Calculated properties

Formula  System  Functional  Remark  Result
CH<sub>3</sub>O/Ir(211)  -  rev-vdW-DF2  -  nearest surface Ir distance from adsorbate O 2.09 Å; d(C–H) in the adsorbate 1.10 Å; d(C–O) in the adsorbate 1.44 Å
atomic O/IrO<sub>2</sub>(110), clean surface  coverage of 0.83 nm⁻²  rev-vdW-DF2  the thin slab distorts  minimum O-Ir distance between adsorbate O and surface Ir 1.77 Å